isolated neutral Si–Ru diatomic system, lowest potential curve found, separated-atom asymptote set to zero; scalar-relativistic Hartree-Fock (remark: not checked against measurements); interaction energy (0.2 Å apart): 11126.6 eV; interaction energy (0.25 Å apart): 6815.8 eV; interaction energy (0.3 Å apart): 4471.5 eV; interaction energy (0.35 Å apart): 3111.6 eV; interaction energy (0.4 Å apart): 2228.7 eV; interaction energy (0.45 Å apart): 1594.6 eV
isolated neutral Cd–La diatomic system, lowest potential curve found, separated-atom asymptote set to zero; scalar-relativistic CCSD(T) (remark: not checked against measurements); interaction energy (0.45 Å apart): 4894.8 eV; interaction energy (0.5 Å apart): 3602.6 eV; interaction energy (0.6 Å apart): 2000.1 eV; interaction energy (0.7 Å apart): 1175.5 eV; interaction energy (0.8 Å apart): 736.7 eV; interaction energy (0.9 Å apart): 462.3 eV
isolated neutral I–Lu diatomic system, lowest potential curve found, separated-atom asymptote set to zero; scalar-relativistic MP2 (remark: not checked against measurements); interaction energy (2 Å apart): 2.295 eV; interaction energy (2.2 Å apart): -1.764 eV; interaction energy (2.4 Å apart): -3.636 eV
isolated neutral Cr–In diatomic system, lowest potential curve found, separated-atom asymptote set to zero; scalar-relativistic MP2 (remark: not checked against measurements); interaction energy (0.3 Å apart): 7641.6 eV; interaction energy (0.35 Å apart): 5143.6 eV; interaction energy (0.4 Å apart): 3594.4 eV; interaction energy (0.45 Å apart): 2596.4 eV; interaction energy (0.5 Å apart): 1924.2 eV; interaction energy (0.6 Å apart): 1047.2 eV
an isolated pair of neutral Fe and Ag atoms, lowest electronic state found, relative to the separate atoms; scalar-relativistic Hartree-Fock (remark: not checked against measurements); interaction energy (0.3 Å apart): 7857.8 eV; interaction energy (0.35 Å apart): 5282.5 eV; interaction energy (0.4 Å apart): 3674.3 eV; interaction energy (0.45 Å apart): 2639.7 eV; interaction energy (0.5 Å apart): 1946.9 eV; interaction energy (0.6 Å apart): 1037.2 eV
isolated neutral Be–Y diatomic system, lowest potential curve found, separated-atom asymptote set to zero; scalar-relativistic LDA (remark: not checked against measurements); interaction energy (0.8 Å apart): 89.49 eV; interaction energy (0.9 Å apart): 57.65 eV; interaction energy (1 Å apart): 36.97 eV; interaction energy (1.1 Å apart): 23.71 eV; interaction energy (1.2 Å apart): 15.36 eV; interaction energy (1.3 Å apart): 10.15 eV
isolated neutral I–Bi diatomic system, lowest potential curve found, separated-atom asymptote set to zero; scalar-relativistic CCSD(T) (remark: not checked against measurements; lacks spin-orbit coupling, which matters here); interaction energy (2 Å apart): 6.203 eV; interaction energy (2.2 Å apart): 1.261 eV; interaction energy (2.4 Å apart): -1.015 eV; interaction energy (2.6 Å apart): -1.905 eV
isolated neutral Si–Cr diatomic system, lowest potential curve found, separated-atom asymptote set to zero; scalar-relativistic r2SCAN (remark: not checked against measurements); interaction energy (0.15 Å apart): 11459.6 eV; interaction energy (0.2 Å apart): 6553.9 eV; interaction energy (0.25 Å apart): 4173.2 eV; interaction energy (0.3 Å apart): 2806.4 eV; interaction energy (0.35 Å apart): 1901.2 eV; interaction energy (0.4 Å apart): 1327.5 eV